Computed values

At the DFT-HSE06 level, O6 Sb1 Sc1 Zn2 (R3, #146) shows an E_form of -2.05 eV atom⁻¹.

At the DFT-r2SCAN level, LuTaN2 (P-6m2) shows a density of 13.82 g/cm3, a cohesive energy (E_coh) of 7.12 eV atom⁻¹ and a density of states at the Fermi level of 0.063 per eV per atom.